DFT results

perovskite KNiF3 in Pm-3m, Cd substituting for Ni, 1 in 6
functional: LDA+U
total spin moment per cell: 2 Bohr magnetons
maximum site-projected spin moment: 1.750 Bohr magnetons

Sn2S3Te in #46
functional: DFT-PBE
unit cell dimension a: 7.895 Å
b: 10.77 Å
c-axis length: 7.551 Å

CdS, (11-20) thin film, ~8 Å thick, outermost S replaced by Se
functional: BLYP
electron affinity χ: 3.9 eV

PtCu4 in #166, neutral V_Pt center, supercell of 35 atoms
functional: WC
density of electronic states g(E) within roughly 0.4 eV on either side of the Fermi level: 0.347 states/eV per atom

TiPtSe2Te2, freestanding sheet
functional: DFT-PBE
density of electronic states g(E) within roughly 0.4 eV on either side of the Fermi level: 0.397 states/eV per atom

CoNiGeSi in #11
functional: DFT (LDA)
remark: doubtful: it includes the strain energy of another functional's geometry
formation energy: -0.5 eV atom⁻¹

Cu3Al in Pmmn
functional: DFT-PBE
average volume per atom: 12 Å^3/atom

ZnGePAs in #160, (11-20) surface, 8.0 Å thick film
functional: WC
theoretical lowest direct bandgap: 0.507 eV